Simulation summary

| Compound | Space group | Method | Rigidity modulus [GPa] | E-modulus [GPa] | expt. |
|---|---|---|---|---|---|
| Pd2Al | Pnma | r²SCAN | 58 | 156 | - |
| NaFeO2 | Pna21 | r²SCAN+U | 29 | 77 | - |
| Mg4Pt2AlSi | P-6m2 | r²SCAN | 67 | 166 | - |
| K2SnSb2Se6 | P-3 | r²SCAN+rVV10 | 14 | 36 | - |
| CaHgO2 | R-3m | r²SCAN | 17 | 47 | - |
| PbCuF6 | P-1 | r²SCAN+U+rVV10 | 20 | 50 | - |
| Sc2Ru5AlSi2 | P4/mbm | r²SCAN | 94 | 243 | - |
| ErTl7 | P4/mmm | r²SCAN+rVV10 | 12 | 33 | - |
| Y2ZrN3 | P-3m1 | PBEsol | 148 | 357 | - |
| cubic SrZrO3 | Pm-3m | r²SCAN+rVV10 | 99 | 249 | SrZrO3 (perovskite, Pnma): Young's modulus = 170 GPa |
| ZrB12 | Fm-3m | r²SCAN | 217 | 500 | - |
| BaCu2BiSb | P4/nmm | r²SCAN+rVV10 | 29 | 74 | - |
| palmierite-type Sr3V2O8 | - | r²SCAN | 39 | 102 | - |
| ScAg2Ga | Fm-3m | r²SCAN | 20 | 57 | - |
| Sc3SiC | P4/mbm | r²SCAN | 88 | 210 | - |
| Hf5NiSb3 | P63/mcm | r²SCAN+rVV10 | 71 | 181 | - |